Calculated properties

compound  symmetry  functional  remark  energy relative to the composition-weighted average of Zr3GeO8 and Ti3GeO8 in their Pmmm forms [meV per atom]
TiZr2GeO8  Pmmm, no. 47  SevenNet-0 (machine-learned potential)  doubtful: the cell and its end members may not have kept one structure  41.35